Pt2LaGe3 (space group I4/mmm) by r2SCAN meta-GGA -> wavelength of the reflectance dip 550 nm, reflectance at the dip minimum 43 %
BiReO4 (space group Cmcm) by r2SCAN meta-GGA -> wavelength of the reflectance dip 480 nm, reflectance at the dip minimum 17 %
ScZr2Ni9 (space group P4/mmm) by r2SCAN meta-GGA -> wavelength of the reflectance dip 480 nm, reflectance at the dip minimum 59 %
CuSiP2 (space group I-42d) by r2SCAN meta-GGA -> wavelength of the reflectance dip 580 nm, reflectance at the dip minimum 10 %
BaRh (space group R-3m) by r²SCAN+rVV10 -> wavelength of the reflectance dip 600 nm, reflectance at the dip minimum 41 %
WFeRuZn (space group F-43m) by r2SCAN meta-GGA -> wavelength of the reflectance dip 570 nm, reflectance at the dip minimum 53 %
PdZr2Te4 (space group C2/m) by r²SCAN+rVV10 -> wavelength of the reflectance dip 440 nm, reflectance at the dip minimum 34 %
AlZn2MgCa (space group I-4m2) by r2SCAN meta-GGA -> wavelength of the reflectance dip 390 nm, reflectance at the dip minimum 53 %
Ag4Cu2Y3 (space group C2/m) by r2SCAN meta-GGA -> wavelength of the reflectance dip 440 nm, reflectance at the dip minimum 40 %
PdVSe5 (space group Cmcm) by r²SCAN+rVV10 -> wavelength of the reflectance dip 500 nm, reflectance at the dip minimum 45 %
Ag6CuMg5 (space group Immm) by r2SCAN meta-GGA -> wavelength of the reflectance dip 570 nm, reflectance at the dip minimum 62 %
InCuRhTi (space group F-43m) by r2SCAN meta-GGA -> wavelength of the reflectance dip 460 nm, reflectance at the dip minimum 45 %